Relaxed structures from a DFT study of Ir(acac)(CO)2 adsorbed on Ir(111) precovered with 3.7 NH per nm²

They can include metastable forms and reference structures, such as a clean host or a free molecule. Learned potentials proposed many of the starting structures, and made any amorphous part.

A slab (C7H13Ir151N6O4), relaxed in rev-vdW-DF2 with the first 100 atoms held:
181
Lattice="13.643 0 0 -6.8215 11.8152 0 0 0 30" pbc="T T F"
Ir 1.364 0.788 6
Ir 4.093 0.788 6
Ir 6.821 0.788 6
Ir 9.55 0.788 6
Ir 12.279 0.788 6
Ir 0 3.151 6
Ir 2.729 3.151 6
Ir 5.457 3.151 6
Ir 8.186 3.151 6
Ir 10.914 3.151 6
Ir -1.364 5.514 6
Ir 1.364 5.514 6
Ir 4.093 5.514 6
Ir 6.822 5.514 6
Ir 9.55 5.514 6
Ir -2.729 7.877 6
Ir 0 7.877 6
Ir 2.729 7.877 6
Ir 5.457 7.877 6
Ir 8.186 7.877 6
Ir -4.093 10.24 6
Ir -1.364 10.24 6
Ir 1.364 10.24 6
Ir 4.093 10.24 6
Ir 6.822 10.24 6
Ir 0 0 8.228
Ir 2.729 0 8.228
Ir 5.457 0 8.228
Ir 8.186 0 8.228
Ir 10.914 0 8.228
Ir -1.364 2.363 8.228
Ir 1.364 2.363 8.228
Ir 4.093 2.363 8.228
Ir 6.822 2.363 8.228
Ir 9.55 2.363 8.228
Ir -2.729 4.726 8.228
Ir 0 4.726 8.228
Ir 2.729 4.726 8.228
Ir 5.457 4.726 8.228
Ir 8.186 4.726 8.228
Ir -4.093 7.089 8.228
Ir -1.364 7.089 8.228
Ir 1.364 7.089 8.228
Ir 4.093 7.089 8.228
Ir 6.821 7.089 8.228
Ir -5.457 9.452 8.228
Ir -2.729 9.452 8.228
Ir 0 9.452 8.228
Ir 2.729 9.452 8.228
Ir 5.457 9.452 8.228
Ir 0 1.575 10.456
Ir 2.729 1.575 10.456
Ir 5.457 1.575 10.456
Ir 8.186 1.575 10.456
Ir 10.914 1.575 10.456
Ir -1.364 3.938 10.456
Ir 1.364 3.938 10.456
Ir 4.093 3.938 10.456
Ir 6.822 3.938 10.456
Ir 9.55 3.938 10.456
Ir -2.729 6.301 10.456
Ir 0 6.301 10.456
Ir 2.729 6.301 10.456
Ir 5.457 6.301 10.456
Ir 8.186 6.301 10.456
Ir -4.093 8.665 10.456
Ir -1.364 8.665 10.456
Ir 1.364 8.665 10.456
Ir 4.093 8.665 10.456
Ir 6.821 8.665 10.456
Ir -5.457 11.027 10.456
Ir -2.729 11.027 10.456
Ir 0 11.027 10.456
Ir 2.729 11.027 10.456
Ir 5.457 11.027 10.456
Ir 1.364 0.788 12.684
Ir 4.093 0.788 12.684
Ir 6.821 0.788 12.684
Ir 9.55 0.788 12.684
Ir 12.279 0.788 12.684
Ir 0 3.151 12.684
Ir 2.729 3.151 12.684
Ir 5.457 3.151 12.684
Ir 8.186 3.151 12.684
Ir 10.914 3.151 12.684
Ir -1.364 5.514 12.684
Ir 1.364 5.514 12.684
Ir 4.093 5.514 12.684
Ir 6.822 5.514 12.684
Ir 9.55 5.514 12.684
Ir -2.729 7.877 12.684
Ir 0 7.877 12.684
Ir 2.729 7.877 12.684
Ir 5.457 7.877 12.684
Ir 8.186 7.877 12.684
Ir -4.093 10.24 12.684
Ir -1.364 10.24 12.684
Ir 1.364 10.24 12.684
Ir 4.093 10.24 12.684
Ir 6.822 10.24 12.684
Ir 0 0.002 14.883
Ir 2.722 0.003 14.909
Ir 10.913 0 14.922
Ir 1.375 2.37 14.901
Ir 4.093 2.361 14.861
Ir 6.824 2.356 14.912
Ir 9.556 2.359 14.907
Ir 12.252 2.35 14.946
Ir -2.727 4.723 14.859
Ir -0.008 4.721 14.894
Ir 2.734 4.722 14.895
Ir 5.462 4.717 14.892
Ir 8.2 4.74 14.899
Ir -4.082 7.085 14.9
Ir -1.355 7.086 14.926
Ir 1.363 7.094 14.899
Ir 4.089 7.085 14.889
Ir 6.821 7.1 14.906
Ir -2.723 9.441 14.911
Ir 5.461 9.447 14.902
Ir -5.454 9.453 14.895
Ir 0 9.451 14.862
Ir 2.725 9.479 14.947
Ir -1.372 11.809 14.911
Ir 1.372 11.809 14.896
Ir 0.044 1.625 17.066
Ir 2.703 1.557 17.147
Ir 8.156 1.579 17.07
Ir -1.358 3.905 17.148
Ir 6.864 3.951 17.056
Ir 9.513 3.953 17.125
Ir 0.015 6.294 17.144
Ir 5.41 6.267 17.075
Ir 8.144 6.28 17.141
Ir 4.074 8.597 17.065
Ir 1.385 8.658 17.14
Ir -2.783 10.999 17.059
Ir 5.479 11.009 17.087
Ir -0.026 11.051 17.133
Ir 5.513 1.54 17.163
Ir 1.35 3.926 17.15
Ir 4.138 3.946 17.16
Ir -2.692 6.303 17.16
Ir 2.767 6.293 17.166
Ir -4.042 8.649 17.169
Ir -1.405 8.633 17.158
Ir -5.432 11.079 17.197
Ir 10.969 1.563 17.302
Ir 6.764 8.639 17.296
Ir 2.758 10.972 17.299
N 4.109 2.336 18.365
N 10.909 4.701 18.38
N 1.379 5.508 18.405
N 8.247 7.821 18.416
N -0.005 9.448 18.36
N 6.808 10.333 18.433
C 11.25 1.476 19.238
C 2.998 10.761 19.229
Ir 9.293 0.914 19.342
H 4.107 2.338 19.39
H 10.882 4.637 19.404
H 1.396 5.507 19.429
H 8.272 7.816 19.441
H 0.03 9.497 19.385
H 6.766 10.374 19.457
O 12.019 1.623 20.133
H 7.763 5.137 20.073
O 3.276 10.025 20.119
H -1.879 11.664 20.168
O 7.594 0.209 20.273
O 8.99 2.735 20.263
C 7.863 3.136 20.745
C 6.662 0.949 20.768
C 6.737 2.332 20.972
C 7.814 4.606 21.043
C 5.408 0.196 21.109
H 5.862 2.822 21.398
H 8.738 4.918 21.549
H 6.941 4.882 21.646
H 4.688 0.809 21.666
H -1.163 11.117 21.698

A slab (H6Ir150N6), relaxed in rev-vdW-DF2 with the first 100 atoms held:
162
Lattice="13.643 0 0 -6.8215 11.8152 0 0 0 30" pbc="T T F"
Ir 1.364 0.788 6
Ir 4.093 0.788 6
Ir 6.821 0.788 6
Ir 9.55 0.788 6
Ir 12.279 0.788 6
Ir 0 3.151 6
Ir 2.729 3.151 6
Ir 5.457 3.151 6
Ir 8.186 3.151 6
Ir 10.914 3.151 6
Ir -1.364 5.514 6
Ir 1.364 5.514 6
Ir 4.093 5.514 6
Ir 6.822 5.514 6
Ir 9.55 5.514 6
Ir -2.729 7.877 6
Ir 0 7.877 6
Ir 2.729 7.877 6
Ir 5.457 7.877 6
Ir 8.186 7.877 6
Ir -4.093 10.24 6
Ir -1.364 10.24 6
Ir 1.364 10.24 6
Ir 4.093 10.24 6
Ir 6.822 10.24 6
Ir 0 0 8.228
Ir 2.729 0 8.228
Ir 5.457 0 8.228
Ir 8.186 0 8.228
Ir 10.914 0 8.228
Ir -1.364 2.363 8.228
Ir 1.364 2.363 8.228
Ir 4.093 2.363 8.228
Ir 6.822 2.363 8.228
Ir 9.55 2.363 8.228
Ir -2.729 4.726 8.228
Ir 0 4.726 8.228
Ir 2.729 4.726 8.228
Ir 5.457 4.726 8.228
Ir 8.186 4.726 8.228
Ir -4.093 7.089 8.228
Ir -1.364 7.089 8.228
Ir 1.364 7.089 8.228
Ir 4.093 7.089 8.228
Ir 6.821 7.089 8.228
Ir -5.457 9.452 8.228
Ir -2.729 9.452 8.228
Ir 0 9.452 8.228
Ir 2.729 9.452 8.228
Ir 5.457 9.452 8.228
Ir 0 1.575 10.456
Ir 2.729 1.575 10.456
Ir 5.457 1.575 10.456
Ir 8.186 1.575 10.456
Ir 10.914 1.575 10.456
Ir -1.364 3.938 10.456
Ir 1.364 3.938 10.456
Ir 4.093 3.938 10.456
Ir 6.822 3.938 10.456
Ir 9.55 3.938 10.456
Ir -2.729 6.301 10.456
Ir 0 6.301 10.456
Ir 2.729 6.301 10.456
Ir 5.457 6.301 10.456
Ir 8.186 6.301 10.456
Ir -4.093 8.665 10.456
Ir -1.364 8.665 10.456
Ir 1.364 8.665 10.456
Ir 4.093 8.665 10.456
Ir 6.821 8.665 10.456
Ir -5.457 11.027 10.456
Ir -2.729 11.027 10.456
Ir 0 11.027 10.456
Ir 2.729 11.027 10.456
Ir 5.457 11.027 10.456
Ir 1.364 0.788 12.684
Ir 4.093 0.788 12.684
Ir 6.821 0.788 12.684
Ir 9.55 0.788 12.684
Ir 12.279 0.788 12.684
Ir 0 3.151 12.684
Ir 2.729 3.151 12.684
Ir 5.457 3.151 12.684
Ir 8.186 3.151 12.684
Ir 10.914 3.151 12.684
Ir -1.364 5.514 12.684
Ir 1.364 5.514 12.684
Ir 4.093 5.514 12.684
Ir 6.822 5.514 12.684
Ir 9.55 5.514 12.684
Ir -2.729 7.877 12.684
Ir 0 7.877 12.684
Ir 2.729 7.877 12.684
Ir 5.457 7.877 12.684
Ir 8.186 7.877 12.684
Ir -4.093 10.24 12.684
Ir -1.364 10.24 12.684
Ir 1.364 10.24 12.684
Ir 4.093 10.24 12.684
Ir 6.822 10.24 12.684
Ir 2.723 0.004 14.912
Ir -1.366 2.367 14.902
Ir 1.377 2.37 14.909
Ir 4.09 2.363 14.868
Ir 6.814 2.364 14.892
Ir 9.549 2.37 14.911
Ir -2.728 4.729 14.867
Ir -0.008 4.723 14.895
Ir 2.731 4.723 14.903
Ir 5.457 4.721 14.903
Ir 8.198 4.739 14.904
Ir -4.084 7.086 14.902
Ir -1.354 7.085 14.924
Ir 1.361 7.096 14.901
Ir 4.089 7.084 14.895
Ir 6.821 7.1 14.909
Ir -2.726 9.442 14.912
Ir -0.006 9.45 14.869
Ir 5.467 9.447 14.913
Ir -5.455 9.453 14.897
Ir 2.723 9.452 14.902
Ir -6.818 11.812 14.891
Ir -1.371 11.812 14.915
Ir 1.358 11.808 14.899
Ir 4.099 11.813 14.887
Ir 10.92 1.524 17.068
Ir -0.001 1.629 17.075
Ir 2.686 1.558 17.149
Ir 8.167 1.572 17.082
Ir 6.856 3.956 17.064
Ir 0.008 6.3 17.148
Ir 5.398 6.279 17.075
Ir 8.14 6.277 17.141
Ir 4.047 8.634 17.076
Ir -2.784 11.001 17.06
Ir 2.768 11.042 17.063
Ir 5.51 1.545 17.175
Ir -1.379 3.876 17.172
Ir 1.331 3.926 17.157
Ir 9.493 3.915 17.158
Ir 4.127 3.952 17.159
Ir -2.699 6.299 17.155
Ir 2.755 6.312 17.172
Ir -1.408 8.637 17.151
Ir -4.048 8.652 17.175
Ir 1.398 8.689 17.162
Ir -5.442 11.084 17.185
Ir 0.001 11.085 17.169
Ir 5.402 11.052 17.155
Ir 6.754 8.637 17.281
N 4.095 2.342 18.364
N 10.891 4.701 18.382
N 1.372 5.512 18.407
N 8.236 7.822 18.414
N -0.018 9.461 18.362
N 6.786 10.336 18.406
H 4.094 2.336 19.388
H 10.884 4.687 19.406
H 1.388 5.512 19.431
H 8.259 7.801 19.438
H -0.021 9.466 19.386
H 6.775 10.365 19.43
